Q: What does HSE06+BSE give for Sr2Ga2O5 (space group C2/m)?
A: The index of refraction at 589 nm (excitons included) is 1.996.

Task: estimate the G0W0+BSE result for Al4 Ga1 N5 (space group I4/m, No. 87) (+0.5% uniaxial strain parallel to [001]).
Answer: index of refraction at 589 nm (excitons included) 2.331

Task: estimate the HSE06+BSE result for SrHfO3 (space group R3c) (on the lattice of SrTiO3).
Answer: index of refraction at 589 nm (excitons included) 2.071

Task: estimate the HSE06+BSE result for CaCdAl8O14 (space group C2).
Answer: index of refraction at 589 nm (excitons included) 1.755